DFT results

When Al₂Mo₄W [R3m] is calculated with HSEsol, the volume is 15.1 Å³/atom.

We ran MACE-MPA-0 (machine-learned potential) on Ba₃Pd₃Cu [C2/m] and found that its volume is 29.4 Å³/atom.